DFT results

Q: What does transition-state theory on optB88-vdW//r2SCAN+rVV10 give for the reaction [C6H5O3P]H* + Ru(EtCp)2 → [C6H5O3P]Ru(EtCp)* + EtCpH (Ru(EtCp)2 = bis(ethylcyclopentadienyl)ruthenium) at a full inhibitor layer of phenylphosphonic acid (bound by PhPO3H2 → PC6H6O3* + ½ H2; 1.9 per nm²) on clean ruthenium (0001) surface (supercell area 1.57 nm², p_gas = 10 Pa) (remark: not checked against measurements; from a constrained structure, not a true saddle; the product can fall back, so it assumes a further step that takes 1 s; with estimated vibrations)?
A: The log10 of the net rate per site in s⁻¹, ignoring competing reactions (150 °C) is -3.3, the log10 of the net rate per site in s⁻¹, ignoring competing reactions (250 °C) is -5.3 and the log10 of the net rate per site in s⁻¹, ignoring competing reactions (350 °C) is -5.2.

Q: What does transition-state theory on r2SCAN+rVV10 give for the reaction Al(iBu)3 → C12H26Al* + H* (by C-H scission; Al(iBu)3 = triisobutylaluminium) at a full inhibitor layer of aniline (bound by aniline → C6H6N* + ½ H2; 5.4 per nm²) on clean copper (111) surface (supercell area 1.48 nm², p_gas = 10 Pa) (remark: not checked against measurements; a surface atom is drawn up, over an unknown barrier; an unconfirmed saddle; with estimated vibrations)?
A: The Arrhenius activation energy of the reaction from the adsorbed state (250 °C) is 2.02 eV, the log10 of the prefactor of the reaction from the adsorbed state in s⁻¹ (250 °C) is 13.3, the log10 of the rate constant of the reaction from the adsorbed state in s⁻¹ (250 °C) is -6.2 and the log10 of the reaction probability per collision (250 °C) is -20.3.

Task: estimate the r2SCAN+rVV10 result for the reaction [C7H5O2]* + HfCl4 → Cl* + [C7H5O2]HfCl3 at a full inhibitor layer of benzoic acid (bound by PhCOOH + OH* → C7H5O2* + H2O; 3.4 per nm²) on amorphous SiO2 with 4.1 OH per nm² (1.45 nm² cell) (remark: not checked against measurements; one patch of a glass that a learned potential made; the slab has a lower form).
Answer: reaction energy (from the separated reactants to the adsorbed products) -0.42 eV and reaction energy (from the separated reactants to the separated products) 0.30 eV

Q: What does ωB97M-V//r2SCAN+rVV10 give for the reaction [C6H5N]H* + HfCl4 → [C6H5N]HfCl3* + HCl at a full inhibitor layer of aniline (bound by aniline → C6H6N* + H*; 1.7 per nm²), less one molecule per cell, on bare amorphous HfO2 surface (simulation cell cross-section 1.19 nm²) (remark: not checked against measurements; from a constrained structure, not a true saddle; one patch of a glass that a learned potential made; the reference layer relaxed to a lower form; the true top may be higher)?
A: The transition-state energy (relative to the separated reactants) is -1.33 eV and the activation barrier (from the adsorbed state) is 2.09 eV.

Task: estimate the r2SCAN+rVV10 result for triethylaluminium adsorbed on a full inhibitor layer of aniline (bound by aniline → C6H6N* + ½ H2; 2.7 per nm²) on clean tungsten (110) surface (simulation cell cross-section 1.48 nm²) (remark: not checked against measurements).
Answer: molecular adsorption energy (negative if bound) -1.42 eV

Q: What does r2SCAN+rVV10 give for the reaction N-H* + MoOCl4 → N-MoCl4(OH)* on NH-terminated TiN(111) (a full NH monolayer on the sites of the next N layer) (simulation cell cross-section 0.93 nm²) (remark: not checked against measurements)?
A: The reaction energy (from the separated reactants to the adsorbed products) is -1.64 eV.